Simulation summary

rhombohedral perovskite LaGaO3, point defect Cl_{O}, under the most favorable growth conditions for the defect by r2SCAN with HSE06 band edges → defect formation energy of the +1 charge state for EF at the valence band edge 0.03 eV, defect formation energy of the 0 charge state for EF at the valence band edge 5.49 eV, defect formation energy of the -1 charge state for EF at the valence band edge 11.26 eV
AlVO4 (P-1), point defect Mo_{V}, 2i site at (0.48, 0.2, 0.38) by DFT-HSE06 (remark: further charges may be stable) → (+/0) CTL above the VBM 3.69 eV, (+/0) CTL below the CBM 1.03 eV
Li2HfO3 (C2/c), point defect Nd_{Li}, Wyckoff position 4e (0, 0.24, 0.25), at the chemical potential limit most favorable to the defect by r2SCAN with HSE06 band edges → defect formation energy of the +2 charge state for EF at the valence band edge -6.80 eV, defect formation energy of the +1 charge state for EF at the valence band edge -1.73 eV, defect formation energy of the 0 charge state for EF at the valence band edge 3.53 eV, defect formation energy of the -1 charge state for EF at the valence band edge 9.19 eV, defect formation energy of the -2 charge state for EF at the valence band edge 14.86 eV, defect formation energy of the -3 charge state for EF at the valence band edge 20.80 eV
L12 ScIr3 (Pm-3m) by DFT-r2SCAN → ΔHf -0.66 eV per atom